Calculated properties

La2Pd2ZnSn (Pc), -1.2% biaxial strain in the (100) plane | PBEsol | longest La–neighbour distance in the first coordination sphere 3.977 Å | (100) out-of-plane strain 2.055 %
TiNiTe4 (P2/m) | SCAN | near-Fermi-level density of states (DOS, window half-width ≈ 0.2 eV) 0.609 states/eV per atom